Simulation summary

formula  case  functional  remark  result
reaction Ta(C2H5)Cl4* + H* → TaCl4* + C2H6* on Al-terminated Al3Ta(110)  -  harmonic transition-state theory on r²SCAN+rVV10//rev-vdW-DF2  the same calculation in rev-vdW-DF2 missed its lab check on barriers; the program warned about an electronic state  log10 of the backward rate constant in s⁻¹ (300 °C, per site at unit coverages) -4.3
reaction TiCpCl3* → TiCpCl2* + Cl* on Si-terminated C54-TiSi2(111) precovered with 18.4 Si per nm²  slab cell with a surface area of 1.36 nm²  harmonic transition-state theory on rev-vdW-DF2  this method missed its lab check on clean surfaces' barriers; the surface itself rearranges; the layer rearranges into a lower form than its reference; an adsorbed state may be short-lived; the layer is metastable; only an estimate, as no saddle converged; may be too fast, as any rise to the separated fragments isn't counted; a reactant or product has no intact minimum  log10 of the backward rate constant in s⁻¹ (300 °C, per site at unit coverages) -0.2
reaction Ir(MeCp)(cod)* → Ir(cod)* + (MeCp)* on Ir(111)  cod: 1,5-cyclooctadiene  harmonic transition-state theory on RPBE//rev-vdW-DF2  the saddle is mainly another motion than the bond's breaking  log10 of the backward rate constant in s⁻¹ (300 °C, per site at unit coverages) -13.6; log10 of the reaction probability per collision from the gas (300 °C) -19.0
dissociation of adsorbed HCN into CH* and N* on Si-terminated TaSi2(10-12)  -  harmonic transition-state theory on r²SCAN+rVV10//rev-vdW-DF2  the same calculation in rev-vdW-DF2 missed its lab check on barriers; the surface itself rearranges  log10 of the backward rate constant in s⁻¹ (300 °C, per site at unit coverages) -4.1
reaction AlH2(EtCp)* → AlH2* + (EtCp)* on Al/Ir-terminated IrAl(110)  -  harmonic transition-state theory on r²SCAN+rVV10//rev-vdW-DF2  the same calculation in rev-vdW-DF2 missed its lab check on barriers; a bond is so stretched that an adsorbate may be little more than its pieces; the path may rise further; only an estimate, as no saddle converged  log10 of the backward rate constant in s⁻¹ (300 °C, per site at unit coverages) 5.8
surface reaction Ti(NH3)Br4_ads → TiBr4_ads + NH3_ads at the N/Ti-terminated (100) surface of TiN  -  harmonic transition-state theory on rev-vdW-DF2  this method missed its lab check on barriers; a lower minimum than the products' lies just after the saddle; only an estimate, as no saddle converged  log10 of the backward rate constant in s⁻¹ (300 °C, per site at unit coverages) 8.1
CH3CH2OH* + Cl* -> CH3CH2O* + HCl* on Cu (111)  -  harmonic transition-state theory on r²SCAN+rVV10//rev-vdW-DF2  the same calculation in rev-vdW-DF2 missed its lab check on barriers  log10 of the backward rate constant in s⁻¹ (300 °C, per site at unit coverages) 11.4
the reaction CCC* → C2* + C* on Si-terminated PtSi(011) (axes b < a < c)  -  harmonic transition-state theory on r²SCAN+rVV10//rev-vdW-DF2  the same calculation in rev-vdW-DF2 missed its lab check on barriers; the barrier may be too low, as DFT didn't follow the whole path  log10 of the backward rate constant in s⁻¹ (300 °C, per site at unit coverages) 4.8
CHOH* dissociation into COH* + H* on ScSi(010) (Sc/Si termination, c < a < b setting)  -  harmonic transition-state theory on r²SCAN+rVV10//rev-vdW-DF2  the same calculation in rev-vdW-DF2 missed its lab check on barriers; the program warned about an electronic state  log10 of the backward rate constant in s⁻¹ (300 °C, per site at unit coverages) 4.5
splitting of an adsorbed H2 molecule into 2 H adatoms on H-precovered Ru(0001), initial H coverage 13.8 nm⁻²  slab cell with a surface area of 1.02 nm²  harmonic transition-state theory on optB88-vdW//rev-vdW-DF2  the same calculation in rev-vdW-DF2 missed its lab check on clean surfaces' barriers  log10 of the backward rate constant in s⁻¹ (300 °C, per site at unit coverages) 7.2; log10 of the reaction probability per collision from the gas (300 °C, if the layer doesn't block it) -0.6
reaction Zr(N(CH3)2)4* → Zr(CH3NCH2)(N(CH3)2)3* + H* on Si-terminated ZrSi2(021) (axes c < a < b)  -  harmonic transition-state theory on RPBE//rev-vdW-DF2  -  log10 of the backward rate constant in s⁻¹ (300 °C, per site at unit coverages) -3.9; log10 of the reaction probability per collision from the gas (300 °C) -25.8
splitting of C2H4(ads) into 2 CH2(ads) fragments over Si-terminated tetragonal WSi2 (112)  -  harmonic transition-state theory on rev-vdW-DF2  this method missed its lab check on barriers; the surface itself rearranges  log10 of the backward rate constant in s⁻¹ (300 °C, per site at unit coverages) -0.4